Task: estimate the r2SCAN+U result for CrSn₂V₃(PO₄)₆ (space group No. 1).
Answer: shortest P–O distance 1.50 Å, shortest V–O distance 1.82 Å, shortest Cr–O distance 1.92 Å and shortest Sn–O distance 2.25 Å

Q: What does r2SCAN+rVV10 give for C₆H₁₈MnN₄Se₃Sn (space group No. 2)?
A: The shortest N–H distance is 1.02 Å, the shortest H–C distance is 1.09 Å, the shortest N–C distance is 1.47 Å, the shortest N–Mn distance is 2.21 Å, the shortest Sn–Se distance is 2.46 Å and the shortest H–Se distance is 2.52 Å.

Task: estimate the r2SCAN+rVV10 result for C17H17NO3 (space group P21/m).
Answer: shortest C–H distance 1.08 Å, shortest O–N distance 1.23 Å, shortest C–O distance 1.36 Å and C–C nearest-neighbor distance 1.38 Å

Q: What does r2SCAN give for Sc₆C₃P (space group No. 11)?
A: The shortest Sc–C distance is 2.22 Å and the shortest Sc–P distance is 2.66 Å.